{"compound": "HfTi2Nb3", "space_group": "C2/m, #12", "method": "GGA-PBEsol", "density [g/cm³]": 8.55, "energy above competing phases [meV/atom]": 56, "states at Fermi level [per eV per atom]": 1.43}
{"compound": "SrNi9", "space_group": "P-3, #147", "method": "r²SCAN", "remark": "the magnetic order is undecided", "largest atomic moment [μB]": 0.80, "magnetisation [T]": 0.00, "size of the spin polarisation at Fermi level [%]": 0.00, "lead of parallel spins over the best other order [meV per magnetic atom]": -1}
{"compound": "β-CrPO4", "method": "r2SCAN+U", "formation energy [eV/atom]": -2.47}
{"compound": "Zn2AsI (001) surface", "space_group": "Pmmn, #59", "method": "r2SCAN+rVV10", "ionization energy [eV]": 5.42}